Calculated properties

Calculations on a (0 0 1) slab of MoSi2-type CuHf$_2$ with DFT-r2SCAN (remark: on (001), with the saddle 0.44 eV below the gas) yield a r2SCAN activation energy for H$_2$O dissociation from the gas phase of 0.00 eV. Calculations on YAg3Cl6 in C2/m with PBE0 yield an electronic band gap at the PBE0 level of 4.40 eV. With DFT-r2SCAN, we obtain for Au$_4$CaSn$_{12}$ in Im-3 a formation energy from the elements of -0.15 eV per atom. Calculations on Bi$_2$GeO$_5$ in Cmc2$_1$ with G0W0@r2SCAN, before the exciton yield a theoretical G0W0 band gap without excitonic effects of 4.30 eV. With RPA, on RPBE's structures, we obtain for the (0001) surface of Ta2GaC MAX phase in P63/mmc an adsorption energy of CO in the random phase approximation of -2.10 eV. Calculations on the neutral point defect V$_{\mathrm{C}}$ in C$_4$HfTa$_3$ in Pm-3m with DFT-r2SCAN yield a change in total cell magnetization due to one vacancy of 0.00 Bohr magnetons. With DFT-r2SCAN, we obtain for a neutral S vacancy in Mg4ZnS5 in I-4 a change in total cell magnetization due to one vacancy of 0.00 Bohr magnetons. Calculations on Rh on Ga's site in wurtzite GaN in P63mc with the study of a defect in HSE06 (with r2SCAN's lattice and size correction) yield an E$_C$ − E$_D$ (HSE06) of 1.71 eV, a HSE06 defect acceptor level above the VBM of 2.06 eV and a deepest defect level from the nearest band edge (HSE06) of 1.49 eV. Calculations on GaPt$_2$ in Pmma with DFT-r2SCAN yield a D$_{calc}$ of 17.06 g/cm³, a decomposition energy ΔE$_d$ (compound minus competing phases) of -9 meV/atom, a cohesive energy E$_c$ of 5.31 eV per atom and a DOS at the Fermi level of 0.15 per eV per atom. Calculations on the Er-Pd-Zn compound ErPd3Zn2 in P-3m1 with DFT-r2SCAN yield a bulk modulus B of 129 GPa. With DFT-r2SCAN, we obtain for Y3InO6 in Ia-3 a D$_{calc}$ of 5.47 g/cm³, a decomposition energy ΔE$_d$ (compound minus competing phases) of 30 meV/atom and a cohesive energy E$_c$ of 6.52 eV per atom. Calculations on Mn$_3$S$_6$W in R3 with DFT-r2SCAN (remark: the magnetic order is undecided) yield a magnetic moment per atom of 0.50 Bohr magnetons per atom. With DFT-r2SCAN, we obtain for Ti24Al8C32O in Cm (no spin) a D$_{calc}$ of 4.53 g/cm³, a cohesive energy E$_c$ of 6.61 eV per atom and a DOS at the Fermi level of 0.132 per eV per atom. Calculations on ullmannite-type IrSbSe with r2SCAN+rVV10 yield a magnetic moment per atom of 0.00 Bohr magnetons per atom. Calculations on GaO$_4$Ta in Pnc2 with DFT-r2SCAN yield a bulk modulus B of 215 GPa. Calculations on B$_{15}$BiCu$_{16}$Se$_{32}$ in I-4 with r2SCANh yield a theoretical E$_{gap}$ of 1.72 eV. Calculations on InO$_3$Ta in R-3 with r2SCAN+rVV10 yield an E$_{exf}$ per unit area of 18.12 meV/Å². Calculations on ordered ZnTe$_{0.25}$Se$_{0.75}$ in P-43m with r2SCAN+rVV10 yield a shear modulus of 28 GPa and a Young modulus of 74 GPa. Calculations on the point defect As$_{\mathrm{Se}}$ in cinnabar-type HgSe with r2SCAN+rVV10, against HSE06's band edges yield a distance of the deepest charge transition level from the closer band edge of 0.48 eV, an E$_C$ − E$_D$ of 0.94 eV, a defect acceptor level above the valence band edge of 0.48 eV, a classical barrier for nonradiative carrier capture of 0.49 eV and an acceptor-related photoluminescence band maximum ħω_max of 0.73 eV. With DFT-r2SCAN, we obtain for Ag$_5$Na$_2$Zn$_5$ in Pmmm a formation energy from the elements of -0.06 eV per atom. With RPBE, we obtain for the (0001) surface of IrPt in R-3m a DFT-RPBE adsorption energy E$_{ads}$ of H of -0.188 eV, a ΔE_CO* (RPBE) of -1.14 eV and a RPBE adsorption energy of H relative to that of CO of 0.95 eV. Calculations on LiTi2O4 in C2/m with DFT-r2SCAN yield a highest magnetic moment on any atom of 0.23 Bohr magnetons, a magnetization of 0.00 T and a FM stabilisation energy against the most favourable competing order of -14 meV per magnetic atom. Calculations on the point defect C$_{\mathrm{i}}$ in C$_6$NbZr$_5$ in C2/m with DFT-r2SCAN yield a net spin moment change of the simulation cell after inserting one carbon atom of 0.00 Bohr magnetons. Calculations on the (10-15) surface of HgMoN2 in P63mc with r2SCAN+rVV10 (remark: perhaps lowered by a distortion) yield a surface energy σ of 1.14 J/m2. Calculations on Zr2Zn3Al in Pmm2 with DFT-r2SCAN yield a shear modulus of 84 GPa and a Young modulus of 203 GPa. Calculations on AuInTe$_2$ in I-42m with r2SCAN+rVV10 yield a magnetic moment per atom of 0.00 Bohr magnetons per atom. Calculations on sulvanite-type Cu$_3$Se$_4$V with r2SCAN+rVV10 yield a theoretical E$_{gap}$ of 0.99 eV. Calculations on a (2 1 1) slab of Cs$_{16}$F$_{15}$S in Fm-3m with DFT-r2SCAN (remark: perhaps lowered by a distortion) yield a surface energy σ of 0.17 J/m2. Calculations on MgNiO$_3$ in P6$_3$/mmc with r2SCAN+U yield a magnetic moment per atom of 0.00 Bohr magnetons per atom. With DFT (LDA), we obtain for Ni6InSi in P4/mmm a shear modulus of 78 GPa and a Young modulus of 209 GPa. Calculations on the point defect Si$_{\mathrm{B}}$ in B$_3$BiO$_6$ in C2 with the study of a defect in HSE06 (with r2SCAN+rVV10's lattice and size correction) yield a HSE06 defect acceptor level above the VBM of 4.78 eV, a deepest defect level from the nearest band edge (HSE06) of 0.79 eV and a Si donor level below the conduction band minimum (HSE06) of 0.79 eV. Calculations on Mg2WN3 in C2/c with DFT-r2SCAN yield a D$_{calc}$ of 6.44 g/cm³, a decomposition energy ΔE$_d$ (compound minus competing phases) of 137 meV/atom, a cohesive energy E$_c$ of 5.23 eV per atom and a DOS at the Fermi level of 0.07 per eV per atom.